{"formula": "interstitial F in amorphous In-Ga-Zn-O with an In:Ga:Zn atomic ratio of 1:2:1", "case": "fluoride site at q = -1, bond lengths F–Zn 1.98 and 2.10 Å, F–Ga 1.99 Å, E_F at the CBM, referenced to ½F2", "xc": "r2SCAN meta-GGA", "remark": "a learned potential made the glass; not checked against measurements; one site in one model", "formation energy at charge -1 [eV]": -3.14}
{"formula": "CH2NH2 adsorbed on Mo/N-terminated β-Mo2N(001)", "xc": "r2SCAN+rVV10//rev-vdW-DF2", "remark": "the same calculation in rev-vdW-DF2 missed its lab check; the program warned about an electronic state", "energy of formation from CH4(g), NH3(g) and H2(g) [eV]": -0.03}
{"formula": "CH2 adsorbed on the Al/Ni termination of NiAl(110)", "xc": "rev-vdW-DF2", "remark": "this method missed its lab check", "formation energy relative to CH4(g) and H2(g) [eV]": 1.48}
{"formula": "cyclic CCCHCHCH adsorbed on Si-terminated Mo3Si(110)", "xc": "rev-vdW-DF2", "remark": "this method missed its lab check", "formation energy relative to CH4(g) and H2(g) [eV]": 5.85}
{"formula": "Hf(N(CH3)2)2(NH2) adsorbed on Hf/N-terminated HfN(100)", "xc": "optB88-vdW//rev-vdW-DF2", "remark": "the same calculation in rev-vdW-DF2 missed its lab check; the program warned about an electronic state", "ΔE_f [Hf(s), CH4(g), NH3(g), H2(g) reference] [eV]": -0.59}
{"formula": "CH2N adsorbed on the Mo (111) facet", "xc": "RPBE//rev-vdW-DF2", "remark": "the same calculation in rev-vdW-DF2 missed its lab check", "energy of formation from CH4(g), NH3(g) and H2(g) [eV]": 1.14}
{"formula": "MoI on Si-terminated hexagonal MoSi2(10-11)", "xc": "r2SCAN+rVV10//rev-vdW-DF2", "remark": "the same calculation in rev-vdW-DF2 missed its lab check", "ΔE_f (vs. Mo(s), HI(g), H2(g)) [eV]": -1.35}
{"formula": "CH2CCHCC adsorbed on the Al/Rh termination of RhAl(110)", "xc": "r2SCAN+rVV10//rev-vdW-DF2", "remark": "the same calculation in rev-vdW-DF2 missed its lab check", "formation energy relative to CH4(g) and H2(g) [eV]": 7.79}
{"formula": "oxygen interstitial in melt-quenched amorphous InGaZnO4 (3 K/ps)", "case": "at a site where it rests at charge 0 as a peroxide ion, with O bonded to Zn at 2.08 Å, Ga at 2.20 Å, Zn at 2.21 Å, and O bonded to Ga at 1.93 Å, In at 2.20 Å, Fermi level at the conduction band minimum, against ½O2", "xc": "HISS", "remark": "a learned potential made the glass; not checked against measurements, and a related check on crystals missed; one site in one model", "formation energy at charge 0 [eV]": 0.64, "formation energy at charge -2 [eV]": -1.48}
{"formula": "NbI2 on Si-terminated NbSi2(10-12)", "xc": "r2SCAN+rVV10//rev-vdW-DF2", "remark": "the same calculation in rev-vdW-DF2 missed its lab check; the surface itself rearranges", "ΔE_f (vs. Nb(s), HI(g), H2(g)) [eV]": -4.10}
{"formula": "cyclo-C(CH2CH3)CH2CH2CHCH_ads at the Ir(111) surface", "xc": "RPBE//rev-vdW-DF2", "remark": "the same calculation in rev-vdW-DF2 missed its lab check", "formation energy relative to CH4(g) and H2(g) [eV]": 7.33}
{"formula": "one N atom replacing one O atom in amorphous Ga-Zn oxide (Ga:Zn atomic ratio 1:1)", "case": "O site, pre-defect bonds 1.84/1.89 Å to Ga and 1.91 Å to Zn, E_F = E_C, vs. ½N2 and ½O2", "xc": "r2SCAN meta-GGA", "remark": "a learned potential made the glass; not checked against measurements, and a related check on crystals missed; one site in one model", "formation energy at charge +1 [eV]": 5.62, "formation energy at charge -1 [eV]": 3.42}
{"formula": "Al2O3/Si(001) interface with a nearby oxygen vacancy", "case": "3.8 Å into the amorphous Al2O3 from interface 2, the lower (001) face of Si against Al2O3, at a site bonded to 3 Al, Fermi level at the VBM of Si, against O2 molecules", "xc": "r2SCAN meta-GGA", "remark": "one site in one model; includes a wider rearrangement of the stack; not converged with the cell's size; an unsure charge correction; a lower structure may be missing; not checked against measurements", "formation energy of the defect with charge q = +2 [eV]": 5.67}
{"formula": "atomic C adsorbed on Rh(111) precovered with 6.0 O per nm²", "case": "1.01 nm² cell", "xc": "rev-vdW-DF2", "remark": "this method missed its lab check on clean surfaces", "formation energy relative to CH4(g) and H2(g) [eV]": 1.78, "change in adsorption energy relative to the clean surface (positive = weaker binding) [eV]": 0.39}
{"formula": "SiCl2N(C(CH3)(NCH3))(CH3) adsorbed on Sc/Si-terminated ScSi(010) (axes c < a < b)", "xc": "r2SCAN+rVV10//rev-vdW-DF2", "remark": "the same calculation in rev-vdW-DF2 missed its lab check", "formation energy against CH4(g), NH3(g), SiH4(g), HCl(g) and H2(g) [eV]": 0.11}
{"formula": "CH3CH(CH3)N adsorbed on θ-CuAl2(001) with Al termination", "xc": "optB88-vdW//rev-vdW-DF2", "remark": "the same calculation in rev-vdW-DF2 missed its lab check", "energy of formation from CH4(g), NH3(g) and H2(g) [eV]": 0.38}
{"formula": "SiIN(CH3)2 adsorbed on the Si-terminated TiSi(210) surface (b < c < a)", "xc": "r2SCAN+rVV10//rev-vdW-DF2", "remark": "the same calculation in rev-vdW-DF2 missed its lab check", "formation energy against CH4(g), NH3(g), SiH4(g), HI(g) and H2(g) [eV]": -0.56}
{"formula": "Ti(NH3)F adsorbed on the N/Ti termination of TiN(100)", "xc": "optB88-vdW//rev-vdW-DF2", "remark": "the same calculation in rev-vdW-DF2 missed its lab check", "ΔE_f [Ti(s), HF(g), NH3(g), H2(g) reference] [eV]": -1.96}
{"formula": "CH2CHCH2 adsorbed on the SiCl-precovered (8.5 nm⁻²), Co/Si-terminated CoSi(100) surface", "case": "surface cell area 1.17 nm²", "xc": "r2SCAN+rVV10//rev-vdW-DF2", "remark": "the same calculation in rev-vdW-DF2 missed its lab check on clean surfaces; the energy of spin polarization is rev-vdW-DF2's; the program warned about an electronic state; an adsorbed state may be short-lived; the search may have missed a lower arrangement of the layer; the slab's lower magnetic state isn't used", "formation energy relative to CH4(g) and H2(g) [eV]": 4.61}
{"formula": "interstitial Cl in amorphous In-Ga-Zn oxide (In:Ga:Zn = 5:1:6)", "case": "at a site where it rests at charge -1 as a chloride ion, with Cl bonded to Ga at 2.56 Å, Zn at 2.61 Å, Zn at 2.75 Å, In at 2.87 Å, In at 2.97 Å, Fermi level at the conduction band minimum, against ½Cl2", "xc": "DD-PBE0", "remark": "a learned potential made the glass; not checked against measurements; one site in one model", "formation energy at charge -1 [eV]": -0.95}
{"formula": "Ru(CH3NC(CH3)NCH2)(Me-amd) adsorbed on Al-terminated RuAl(100)", "case": "Me-amd: N,N'-dimethylacetamidinate", "xc": "RPBE//rev-vdW-DF2", "remark": "the same calculation in rev-vdW-DF2 missed its lab check", "ΔE_f [Ru(s), CH4(g), NH3(g), H2(g) reference] [eV]": 10.54}
{"formula": "one H sitting in an O vacancy of amorphous In-Zn oxide having In:Zn = 1:1", "case": "averaged over sites, E_F = CBM, ½O2 and ½H2 references", "xc": "r2SCAN meta-GGA", "remark": "a learned potential made the glass; not checked against measurements", "formation energy at charge +1 [eV]": 2.56}
{"formula": "Cl on O's site in amorphous In-Ga-Zn oxide (In:Ga:Zn = 10:1:1)", "case": "at an O site originally bonded to In at 2.15 Å, In at 2.15 Å, In at 2.21 Å, In at 2.21 Å, Fermi level at the conduction band minimum, against ½Cl2 and ½O2", "xc": "DD-PBE0", "remark": "a learned potential made the glass; not checked against measurements; one site in one model", "formation energy at charge +1 [eV]": 2.98}
{"formula": "single F-for-O substitution in an amorphous oxide with cation composition In:Ga:Zn = 2:1:1", "case": "O site, pre-defect bonds 1.83/1.84 Å to Ga and 2.03 Å to Zn, E_F = E_C, vs. ½F2 and ½O2", "xc": "HSE06 hybrid DFT", "remark": "a learned potential made the glass; not checked against measurements; one site in one model; includes a lasting rearrangement of the glass", "formation energy at charge -1 [eV]": 0.80}